DFT results

According to r2SCAN+rVV10, the reaction HfCp2Cl2 → Hf(C5H5)2Cl* + Cl* (HfCp2Cl2 = dichlorobis(cyclopentadienyl)hafnium) at a full inhibitor layer of aniline (bound by aniline → C6H6N* + ½ H2; 1.9 per nm²), less one molecule per cell, on clean ruthenium (0001) surface (1.57 nm² cell) (remark: not checked against measurements) has an E(adsorbed products) − E(separated reactants) of -2.19 eV. According to HSE06-D3(BJ)//r2SCAN+rVV10, the reaction NH2* + BuSH → SBu* + NH3 (BuSH = butanethiol) on low-cristobalite SiO2(101) carrying 4.9 surface-bound NH2 species per nm² (1.63 nm² cell) (remark: not checked against measurements; the gaseous product is hardly bound there; the slab has a lower form; the surface is metastable, as it has a lower form) has an E(adsorbed products) − E(separated reactants) of -0.03 eV. At the optB88-vdW//rev-vdW-DF2 level, the reaction MoCpCl* → MoCl* + (Cp)* on Mo(110) (remark: this method puts whole depositions too far uphill) shows a reaction energy relative to isolated adsorbed species, without coadsorbate interactions of 0.27 eV. According to HSE06-D3(BJ)//r2SCAN+rVV10, the reaction [C5H7O2]* + WCl5 → Cl* + [C5H7O2]WCl4* at a full inhibitor layer of acetylacetone (enol) (bound by Hacac + OH* → C5H7O2* + H2O; 3.6 per nm²), less one molecule per cell, on amorphous Al2O3 surface with an OH density of 7.2 nm⁻² (1.11 nm² cell) (remark: not checked against measurements; a surface atom is drawn up, over an unknown barrier; includes a rearrangement of the surface; one patch of a glass that a learned potential made; the slab has a lower form) has an E(adsorbed products) − E(separated reactants) of -1.49 eV. According to rev-vdW-DF2, the elementary step *WOCl4 + *AlH3 → *AlH3Cl + *WOCl3 on the W(110) surface (remark: this method puts whole depositions too far uphill) has a reaction energy relative to isolated adsorbed species, without coadsorbate interactions of -1.19 eV. At the rev-vdW-DF2//r2SCAN+rVV10 level, the reaction BuSH → SBu* + H* (by S-H scission, opening one of the surface's Si-Ge bonds; BuSH = butanethiol) on Si0.5Ge0.5(100)(2×1) at 1 ML H coverage (one H on each dimer atom) (1.22 nm² cell) (remark: not checked against measurements; one random arrangement of the alloy) shows an E(adsorbed products) − E(separated reactants) of -0.67 eV.